Calculated properties

GFN1-xTB (tight binding) predicts that Se substituting for Ti in anatase TiO2 (space group I41/amd) (1 in 10) has a computed widest band gap in the vicinity of the Fermi level of 1.669 eV and a computed HOMO-LUMO energy gap ΔEHL of 1.669 eV. As measured, undoped TiO2 (anatase, I41/amd) has a band gap of 3.15 eV.
HSE06 hybrid DFT predicts that orthorhombic ZrTiCoGe (space group No. 26) (remark: doubtful: it includes the strain energy of another functional's geometry) has a formation energy of -0.4 eV/atom.
DFT (PBEsol) gives the (110) surface plane of tetragonal MgScZr2 (space group No. 99) (film thickness 6.7 Å) a work function Φ of 3.5 eV.
HSE06 hybrid DFT predicts that Zn substituting for Al in AuAl (space group I4/mcm) (1 in 16) has a ΔE_sub of 0.7 eV.
DFT (PBEsol) predicts that a neutral N interstitial in La3Sb (space group Pm-3m) (32-atom cell, Sb-rich) has a formation energy of -2.2 eV.
HSE06 hybrid DFT gives the (100) surface plane of tetragonal Li2BaSiTe4 (space group No. 121) (film thickness 15.0 Å) an ionization energy of 5.9 eV.
HSE06 hybrid DFT predicts that the (010) surface plane of orthorhombic ScSbTe (space group No. 62) (film thickness 8.1 Å) (remark: doubtful) has an EA of 4.6 eV.
HISS gives a sheet of rhombohedral VSe2 (space group No. 160) (layer count 3) a maximum local spin moment of 1.266 μ_B.
DFT-LDA predicts that a neutral phosphorus-on-antimony antisite defect (P_Sb) in rhombohedral Al7P4Sb3 (space group No. 146) (42-atom supercell, referenced to the pure elements) (remark: doubtful: it includes the strain energy of another functional's geometry) has a formation energy of -0.7 eV.
r2SCAN meta-GGA gives a platinum substitutional on nickel (Pt_Ni) in rhombohedral SrNiCuZn (space group No. 160) (1 of 8 replaced) a mean density of states in a window of roughly ±0.4 eV centred on EF of 0.462 states/eV per atom.
r2SCAN+SOC predicts that ScCuGa2 (space group Cmcm) has a mean density of states in a window of roughly ±0.2 eV centred on EF of 0.391 states/eV per atom.
HSE06 hybrid DFT predicts that a (100) film of Ti2In5 (≈10 Å thick, In → Zn substitution at the outermost In sites) (remark: doubtful) has a work function Φ of 3.8 eV.
DFT (PBEsol) predicts that the (001) surface plane of tetragonal Ba4InO (space group No. 88) (film thickness 13.5 Å) has a computed band gap of 0.0 eV.
DFT (PBEsol) gives the (11-20) surface plane of rhombohedral AuGaS2 (space group No. 166) (film thickness 7.2 Å) an ionization energy of 6.1 eV.
HSE06 hybrid DFT gives the (110) surface plane of monoclinic Sc2Pd2Ge (space group No. 15) (film thickness 9.5 Å) a work function Φ of 3.0 eV.
PET-OMat-S (machine-learned potential) gives monoclinic Ni2Cu4Sn7Sb (space group No. 6) a Voigt–Reuss–Hill shear modulus of 26.17 GPa, a VRH-averaged elastic modulus E of 70.67 GPa, a maximum phonon frequency at Γ (simulation cell) of 227.7 cm^-1, a Voigt-Reuss-Hill Poisson ratio ν_VRH of 0.350, a speed of sound (longitudinal, polycrystalline) of 3.811 km/s and a polycrystalline transverse sound velocity of 1.830 km/s.
r2SCAN meta-GGA gives a sulfur substitutional on selenium (S_Se) (next to 5 Ag and 1 Te) in tetragonal Ag4TeSe5 (space group No. 87) (1 of 15 replaced) an a-axis lattice constant of 8.844 Å, a lattice parameter c of 5.559 Å, a doped-site bond distance d_avg, averaged over the 6 nearest neighbours of 2.751 Å and a relative change in volume per atom of -0.500 %.
DFT (PBEsol) predicts that tetragonal Cs2TeCl4I2 (space group No. 139) has an average electron effective mass of 0.36 m_e.
DFT (PBEsol) predicts that a (100) film of RhPt2Zn (about 8 Å thick ({110} on the underlying tetragonal axes), with Ir for the outermost Pt) has a mean density of states in a window of roughly ±0.2 eV centred on EF of 1.199 states/eV per atom.
SevenNet-l3i5 (machine-learned potential) predicts that a neutral scandium-on-bismuth antisite defect (Sc_Bi) in hexagonal Sc4SnBiN2 (space group No. 187) (32-atom supercell, referenced to the pure elements) has a formation energy of 0.7 eV.
PET-MAD-S 1.6 (machine-learned potential) gives the (11-20) surface of PdAuSnBi (space group P3m1) (8.6 Å film) an E_surf of 0.7 J m⁻².
r2SCAN meta-GGA gives tetragonal TiTaRu6 (space group No. 123) a mean density of states in a window of roughly ±0.4 eV centred on EF of 1.097 states/eV per atom.
HSE06 hybrid DFT gives a neutral indium-on-silver antisite defect (In_Ag) in cubic AgIn2 (space group No. 225) (24-atom supercell, In-rich conditions) (remark: doubtful: it includes the strain energy of another functional's geometry) a formation energy of 0.3 eV.
r2SCAN+rVV10 predicts that the (100) surface of BaMg2Sn2 (space group P4/nmm) (9.7 Å film) has an E_surf of 0.8 J m⁻².